DFT results

SiO2 on Si0.5Ge0.5(001) strained to Si, Si atom (bonded to 2 Si at 2.31 to 2.34 Å and 1 Ge at 2.44 Å; 0.0 Å from the defect's centre; 0.7 Å into the Si0.5Ge0.5 from the interface) at a Si dangling bond (backed by two Si and one Ge, a centre of the Pb family) (charge -1; 0.7 Å into the Si0.5Ge0.5 from the interface) in a stack; HSE06 ΔSCF (remark: atoms' shifts narrowly missed their lab check; one small model of the interface; the alloy is an ordered stand-in; the frozen core made Si's shifts 12% too large in test molecules); defect-induced shift in the Si 2p binding energy of the same atom: -1.44 eV
wurtzite CdSe (space group P6₃mc, #186), Ir on the Cd site (Ir_Cd); DD-RSH-CAM; shortest Ir–Se separation, defect charge +2: 2.37 angstrom; Ir off-site displacement, q = +2: 0.10 angstrom; shortest Ir–Se separation, defect charge +1: 2.41 angstrom; Ir off-site displacement, q = +1: 0.03 angstrom; shortest Ir–Se separation, defect charge 0: 2.51 angstrom; Ir off-site displacement, q = 0: 0.02 angstrom